gas-phase reaction As(OMe)3 → AsH(OMe)2 + HCHO by ωB97M(2)//PBE0-D3(BJ) (remark: not checked against measurements) -> ΔH‡_298K for a single step 225.8 kJ mol⁻¹
OH-terminated amorphous Ta$_{2}$O$_{5}$ (restructured, HF uptake of 0.8 molecules nm⁻²), 1.27 nm² cell by RPBE//r²SCAN+rVV10 (remark: one patch of a glass that a learned potential made) -> ΔV$_{vac}$ relative to the unmodified surface, referenced to the bulk-like potential in the slab interior 0.31 eV
2,2,6,6-tetramethyl-3,5-heptanedione (enol) adsorbed on bare Cu2O(111), coverage 0.81 per nm², intact by RPBE-D3//r²SCAN+rVV10 (remark: at best metastable, as a reacted form is lower in r2SCAN+rVV10) -> adsorption energy, defined as E(adsorbate/surface) − E(surface) − E(free adsorbate) -1.53 eV
glassy phosphosilicate network of composition Si$_{32}$P$_{4}$O$_{74}$ with 0.125 P atoms per Si, reaction P-O + NH3 → P-NH2 + H-O of one molecule with one P-O bond, at one 1.58 Å bond picked for a low transition state, with the attacked P bonded to 4 O, and the leaving O to 2 P at an angle of 132° to the bond, in the product by r²SCAN+rVV10 (remark: the glass is a bond-switching model) -> d(P–O) between the attacked and leaving atoms 3.00 Å, P–N distance (attacked atom to the molecule's N) 1.61 Å, distance between the attacking molecule's nitrogen and the transferring hydrogen 3.05 Å, distance of the transferred hydrogen atom from the leaving oxygen atom 0.98 Å
aqueous complex formation ([Hg(H$_{2}$O)$_{6}$]^2+ + C$_{2}$O$_{4}$^2- = [Hg(C$_{2}$O$_{4}$)(H$_{2}$O)$_{3}$] + 3 H$_{2}$O), ligand, in any protonation state: oxalate by PBE0-D3(BJ)/SMD//B3LYP-D4 with no outer waters (remark: the same calculation in ωB97M-V/SMD missed its lab check; the method's mean absolute error on like measurements is 8.8 log units) -> log10 of the complex formation constant at 25 °C 15.0
amorphous 5:1:3 indium-gallium-zinc oxide, O atom (bonded to 1 In and 2 Zn; 2.58 Å from the defect) at an O vacancy (charge +2; the missing O was bonded to 1 In, 1 Ga and 2 Zn; nearest metals Zn at 2.0 Å, Zn at 2.3 Å, In at 2.6 Å, Ga at 2.9 Å and Ga at 3.2 Å) by r2SCAN (remark: such values missed their lab check; a learned potential made the glass; includes a lasting rearrangement of the glass) -> NQCC C_Q for ¹⁷O 4.54 MHz, electric-field-gradient (EFG) asymmetry η 0.04
β-Si3N4 (P63/m), Ir on Si's site, net spin 0 μB at charge +1 and 1 μB at charge 0 by r2SCAN (remark: such values missed their lab check) -> ΔE$_{rel}$ at q = +1, initial geometry q = 0 0.66 eV, electron–phonon coupling strength (Huang–Rhys factor) in charge state +1, from the geometry of charge state 0 14, energy of the effective phonon mode at charge +1, 1D configuration coordinate for the +1/0 transition 36 meV, ΔE$_{rel}$ at q = 0, initial geometry q = +1 0.72 eV, electron–phonon coupling strength (Huang–Rhys factor) in charge state 0, from the geometry of charge state +1 15, energy of the effective phonon mode at charge 0, 1D configuration coordinate for the +1/0 transition 38 meV
hydroxylated m-HfO$_{2}$($\bar{1}$11) (2.3 terminal and 2.3 bridging OH nm⁻²) after exchange of 3.1 OH nm⁻² for F, 1.31 nm² cell by r²SCAN+rVV10 (remark: from a provisional projection) -> initial-state average ICOHP of the back bonds to O left unbroken, for surface Hf that gains 1 added F neighbors -4.36 eV, final-state average ICOHP of the unbroken back bonds to O of surface Hf atoms having 1 added F neighbors -4.33 eV
perovskite SrTiO3 with 2 Al for Ti and 1 O vacancy in 4 formula units, lowest arrangement found, stress-free, space group P4/mmm, pseudocubic axes a ≤ b ≤ c by LDA (remark: the same calculation in r2SCAN+rVV10 missed its lab check; omits the quantum motion that keeps real SrTiO3 non-polar) -> frequency of the a-polarised soft phonon 43 cm^-1, ω$_{soft}$ (E ∥ b) 43 cm^-1, frequency of the soft mode polarized along c 124 cm^-1, fractional soft-mode contribution to ε$_{ion}$ along a 0.18, fraction of the b-axis ionic permittivity due to the soft mode 0.18, relative weight of the soft mode in the phonon part of the permittivity (E ∥ c) 0.67
P–Te pair (neutral atoms, isolated), lowest electronic state found, relative to the separate atoms by scalar-relativistic CCSD(T) (remark: not checked against measurements) -> energy relative to the separated atoms at R = 0.45 Å 1938.2 eV, energy relative to the separated atoms at R = 0.5 Å 1447.3 eV, energy relative to the separated atoms at R = 0.6 Å 862.8 eV, energy relative to the separated atoms at R = 0.7 Å 522.0 eV, energy relative to the separated atoms at R = 0.8 Å 319.8 eV, energy relative to the separated atoms at R = 0.9 Å 203.7 eV
a bilayer of WSSe (S-W-Se from the bottom) on WSe2 sliding from AbA BaB to AbA CbC stacking, sites lettered from the bottom, anions in capitals, strained to a common lattice by LDA (remark: not checked against measurements) -> peak shear stress between the layers on leaving the AbA BaB registry 753 MPa
near-interface N dangling bond with mixed back bonds (two Al, one Ga) for Si$_{3}$N$_{4}$ on polar-oriented Al$_{0.25}$Ga$_{0.75}$N, 0.8 Å into the Al0.25Ga0.75N from interface 2, the N face, (000-1), of Al0.25Ga0.75N against Si3N4, total charge 0, reaction: N• + H2 → N-H + H by RPBE (remark: one path at one site in one model; the released atom ends up bonded, not free; the H2 is bound to the site; no saddle lies above both ends; not checked against measurements) -> transition-state energy relative to the isolated neutral dangling bond and gas-phase H$_{2}$ 0.78 eV
the gas-phase ion-pair formation e⁻ + CF3SH → CF3S⁺ (rearranged) + H⁻ + e⁻, parent molecule: trifluoromethanethiol by CCSD(T)//ωB97X-D3(BJ) (remark: not checked against measurements) -> thermodynamic threshold (T = 0 K) 12.60 eV
reaction 2 RuCp2(g) + 3 SiH4(g) → Ru2Si3(s) + 2 CpH(g) + 5 C2H4(g) by ωB97M(2) with measured sublimation enthalpies and rev-vdW-DF2's formation energy of the solid (remark: the same calculation in ωB97M-V missed its lab check) -> reaction enthalpy at 298 K -1.90 eV
AlHBr$_{2}$* dissociation to AlBr$_{2}$* + H* on the Al$_{3}$Sc(111) surface exposing both Al and Sc by RPBE//rev-vdW-DF2 (remark: this method puts whole depositions too far uphill) -> ΔE$_{rxn}$ (species adsorbed separately) -0.41 eV
quartz (SiO$_{2}$) (P3$_{2}$21), B-Zr pair (B$_\text{Si}$–Zr$_\text{Si}$), charge -1, atom: O with 1 B at 1.46 Å and 1 Zr at 1.89 Å, 1.5 Å from the defect by r²SCAN ΔSCF (remark: such values missed their lab check) -> O 1s core-level shift relative to the perfect crystal -3.02 eV, O 1s initial-state CLS vs. defect-free bulk -2.15 eV, final-state contribution to the O 1s core-level shift relative to the perfect crystal -0.87 eV
isolated Ir adatom on Ti(0001) under 3% biaxial tensile strain by transition-state theory on PBEsol (remark: not checked against measurements; the prefactor is assumed, and may be tenfold off) -> site-exchange rate per path with a top-layer atom, 25 °C 0.0010 s⁻¹, site-exchange rate per path with a top-layer atom, 100 °C 1.2 s⁻¹, site-exchange rate per path with a top-layer atom, 250 °C 4100 s⁻¹, site-exchange rate per path with a top-layer atom, 400 °C 370000 s⁻¹
LiNbO$_{3}$ (R3c), LiNbO3-type structure, in shear on (0001) along [2-1-10], other stresses relaxed by r2SCAN -> elastic strain energy per atom at a shear strain of 14.8% 40.7 meV/atom, elastic strain energy per atom at a shear strain of 15.8% 44.8 meV/atom, elastic strain energy per atom at a shear strain of 17.5% 52.3 meV/atom
Al–V pair (neutral atoms, isolated), lowest electronic state found, the interaction energy over the bare nuclei's repulsion by scalar-relativistic r²SCAN (remark: not checked against measurements; r2SCAN's free V atom has a configuration that isn't the lowest in CCSD(T)) -> screening function at r = 1.4 Å 0.00377, screening function at r = 1.5 Å 0.00266, screening function at r = 1.6 Å 0.00186, screening function at r = 1.8 Å 0.000593, screening function at r = 2 Å -0.000240, screening function at r = 2.2 Å -0.000725
amorphous 2:2:1 indium-gallium-zinc oxide, O atom (bonded to 2 Ga and 1 Zn; 2.92 Å from the defect) at interstitial H (charge +1; as a hydroxyl; nearest metals In at 2.6 Å, Ga at 2.6 Å, In at 2.7 Å, Ga at 2.7 Å and Ga at 3.0 Å) by r2SCAN (remark: such values missed their lab check; a learned potential made the glass) -> NQCC C_Q for ¹⁷O 5.99 MHz, electric-field-gradient (EFG) asymmetry η 0.42
amorphous InGaZnO4 of low density (4.75 g/cm³), In atom (bonded to 5 O; to 4 O without the defect; 2.79 Å from the defect) at interstitial H (charge -1; as a hydroxyl; nearest metals Ga at 2.4 Å, Zn at 2.6 Å, In at 2.8 Å, Zn at 3.3 Å and Zn at 3.4 Å) by r2SCAN (remark: not checked against measurements; a learned potential made the glass; metals trap two of the electrons, and in HSE06 such forms are almost never as stable as charge +1; includes a lasting rearrangement of the glass; without the cell's charged background, about 0.2 eV higher per unit of positive charge; with the core hole its sign may differ) -> ΔE$_{B}$(In 1s, initial state) with respect to the pristine-film In average 0.34 eV, change in the atom's initial-state In 1s binding energy on introducing the defect -0.10 eV
dissociation of Mo(CH$_{3}$C(CH$_{2}$)(CH$_{3}$)N)* into Mo* and CH$_{3}$C(CH$_{2}$)(CH$_{3}$)N* on Si-terminated Mo$_{5}$Si$_{3}$(110) by rev-vdW-DF2 -> transition-state Mo–N bond length for the bond being broken 2.88 Å, magnitude of the TS imaginary frequency with the slab atoms held fixed 38 cm^-1, Bader charge on the adsorbate in the transition state (net) -1.20 e, ΔZPE‡ (forward) 0.02 eV
reactant complex of the gas-phase reaction HN(CH3)2 + Si(NH2)(OSiH3)3 → NH3 + Si(OSiH3)3(N(CH3)2), singlet; second reactant: a molecular model of an amino group on oxide; surface modeled: silicon oxynitride by PW6B95-D3(BJ)//ωB97X-D3(BJ) (remark: not checked against measurements) -> ΔH(298 K) relative to separated reactants -26.2 kJ mol⁻¹
Li$_{2}$CuP (P6$_{3}$/mmc), r2SCAN structure by HSE06 + Boltzmann transport with a constant mean free path (remark: not checked against measurements) -> transverse Lorentz-force magnetoresistance Δρ/ρ (mean over three axes, B × MFP = 100 T nm) 3.5 %, transverse Lorentz-force magnetoresistance Δρ/ρ (mean over three axes, B × MFP = 1000 T nm) 84 %, orbital contribution to the longitudinal magnetoresistance at Bλ = 100 T nm, averaged over x, y and z 0.18 %, orbital contribution to the longitudinal magnetoresistance at Bλ = 1000 T nm, averaged over x, y and z 3.1 %